First-principles data

| compound | space group | system | functional | remark | result |
|---|---|---|---|---|---|
| Au2Al | Pnma | (001) surface, 13.3 Å film | MS-B86bl | doubtful: it includes the strain energy of another functional's geometry | specific surface energy 1.26 J/m2 |
| Ag2HgSnS2Se2 | P1 | - | DFT-r2SCAN | - | computed band gap Eg 0.00 eV |